Formula	Symmetry	Theory	Remark	Result
BCl2O3RbZn2	No. 155	DFT-r2SCAN	signs depend on the cell's orientation	second-order NLO tensor element d11 -0.61 pm/V
Mg2O8Ti3	No. 186	DFT-r2SCAN	signs depend on the cell's orientation	second-order NLO tensor element d31 -2.17 pm/V; second-order NLO tensor element d33 0.65 pm/V
P2S6Si	No. 146	DFT-r2SCAN	signs depend on the cell's orientation	second-order NLO tensor element d22 -15.9 pm/V; second-order NLO tensor element d33 -5.84 pm/V; second-order NLO tensor element d31 0.44 pm/V; second-order NLO tensor element d11 0.35 pm/V
Au3NbTe4	No. 215	DFT-r2SCAN	signs depend on the cell's orientation	second-order NLO tensor element d14 14.2 pm/V
Ho3TaO7	C2221	DFT-r2SCAN	signs depend on the cell's orientation	second-order NLO tensor element d14 -0.19 pm/V
C11H10Cl2N4OZn	No. 43	DFT-r2SCAN	signs depend on the cell's orientation	second-order NLO tensor element d31 -2.11 pm/V; second-order NLO tensor element d33 -1.58 pm/V; second-order NLO tensor element d32 -0.79 pm/V
Au2B2S3Se	No. 5	DFT-r2SCAN	signs depend on the cell's orientation	second-order NLO tensor element d16 -39.8 pm/V; second-order NLO tensor element d22 -30.0 pm/V; second-order NLO tensor element d14 15.9 pm/V; second-order NLO tensor element d23 6.76 pm/V
La3Ga5GeO14	P321	DFT-r2SCAN	signs depend on the cell's orientation	second-order NLO tensor element d11 -2.36 pm/V
Sr4Al6CrO16	I-4m2	DFT-r2SCAN	signs depend on the cell's orientation	second-order NLO tensor element d31 0.87 pm/V
strontium zinc oxysulfide (SrZnOS)	No. 36	DFT-r2SCAN	signs depend on the cell's orientation	second-order NLO tensor element d33 2.24 pm/V; second-order NLO tensor element d31 -0.94 pm/V; second-order NLO tensor element d32 -0.29 pm/V
LaO6PtSb	No. 149	DFT-r2SCAN	signs depend on the cell's orientation	second-order NLO tensor element d22 4.04 pm/V
benitoite-type BaO9Si4	-	DFT-r2SCAN	signs depend on the cell's orientation	second-order NLO tensor element d22 0.34 pm/V
O4SnTi	No. 109	DFT-r2SCAN	signs depend on the cell's orientation	second-order NLO tensor element d33 3.53 pm/V; second-order NLO tensor element d31 -0.54 pm/V
BiB2O4(OH)	P31	DFT-r2SCAN	signs depend on the cell's orientation	second-order NLO tensor element d22 -2.83 pm/V; second-order NLO tensor element d33 2.01 pm/V; second-order NLO tensor element d11 1.28 pm/V; second-order NLO tensor element d31 1.19 pm/V
BaSb	No. 187	DFT-r2SCAN	signs depend on the cell's orientation	second-order NLO tensor element d22 -9.57 pm/V
GeLi2S4Zn	No. 7	DFT-r2SCAN	signs depend on the cell's orientation	second-order NLO tensor element d11 -11.5 pm/V; second-order NLO tensor element d12 5.44 pm/V; second-order NLO tensor element d13 4.21 pm/V; second-order NLO tensor element d32 0.66 pm/V; second-order NLO tensor element d31 -0.61 pm/V; second-order NLO tensor element d33 -0.23 pm/V
La2NTeF	I-4m2	DFT-r2SCAN	signs depend on the cell's orientation	second-order NLO tensor element d31 27.2 pm/V
Al2Ca4O11Si2	No. 5	DFT-r2SCAN	signs depend on the cell's orientation	second-order NLO tensor element d23 -0.61 pm/V; second-order NLO tensor element d16 0.25 pm/V; second-order NLO tensor element d22 0.21 pm/V; second-order NLO tensor element d14 0.09 pm/V
calcium niobium oxynitride (CaNbO2N)	No. 26	DFT-r2SCAN	signs depend on the cell's orientation	second-order NLO tensor element d33 -53.7 pm/V; second-order NLO tensor element d32 -14.1 pm/V; second-order NLO tensor element d31 -8.59 pm/V
O5SeTa	No. 1	DFT-r2SCAN	signs depend on the cell's orientation	second-order NLO tensor element d23 -0.90 pm/V; second-order NLO tensor element d32 -0.48 pm/V; second-order NLO tensor element d14 -0.26 pm/V; second-order NLO tensor element d33 0.12 pm/V
orthorhombic ZnSiN2	Pna21	DFT-r2SCAN	signs depend on the cell's orientation	second-order NLO tensor element d33 2.48 pm/V; second-order NLO tensor element d32 -2.31 pm/V; second-order NLO tensor element d31 -0.96 pm/V
AlGeLi3O5	No. 33	DFT-r2SCAN	signs depend on the cell's orientation	second-order NLO tensor element d33 -0.71 pm/V; second-order NLO tensor element d32 0.27 pm/V; second-order NLO tensor element d31 0.01 pm/V
Ba4LaNb3O15Ti	No. 156	DFT-r2SCAN	signs depend on the cell's orientation	second-order NLO tensor element d22 0.69 pm/V; second-order NLO tensor element d33 0.68 pm/V; second-order NLO tensor element d31 -0.07 pm/V
AlF6InSn	No. 8	DFT-r2SCAN	signs depend on the cell's orientation	second-order NLO tensor element d11 3.43 pm/V; second-order NLO tensor element d33 -2.10 pm/V; second-order NLO tensor element d13 2.06 pm/V; second-order NLO tensor element d12 -0.96 pm/V; second-order NLO tensor element d31 -0.31 pm/V; second-order NLO tensor element d32 -0.07 pm/V
trigonal Se	P3121	DFT-r2SCAN	signs depend on the cell's orientation	second-order NLO tensor element d11 187 pm/V
Al2GeN4Zn	No. 121	DFT-r2SCAN	signs depend on the cell's orientation	second-order NLO tensor element d14 -2.30 pm/V
C8H6CdClN3O3S	No. 4	DFT-r2SCAN	signs depend on the cell's orientation	second-order NLO tensor element d22 0.56 pm/V; second-order NLO tensor element d23 0.21 pm/V; second-order NLO tensor element d14 0.13 pm/V; second-order NLO tensor element d16 0.08 pm/V
Bi5O12Y3	No. 217	DFT-r2SCAN	signs depend on the cell's orientation	second-order NLO tensor element d14 3.82 pm/V
Bi4Pd4Zr3	No. 121	DFT-r2SCAN	signs depend on the cell's orientation	second-order NLO tensor element d14 -441 pm/V
CdTe4Zn3	No. 215	DFT-r2SCAN	signs depend on the cell's orientation	second-order NLO tensor element d14 57.0 pm/V
gold(III) oxide (Au2O3)	No. 43	DFT-r2SCAN	signs depend on the cell's orientation	second-order NLO tensor element d33 12.8 pm/V; second-order NLO tensor element d32 -9.06 pm/V; second-order NLO tensor element d31 0.56 pm/V
Ga2SeSi	No. 122	DFT-r2SCAN	signs depend on the cell's orientation	second-order NLO tensor element d14 -103 pm/V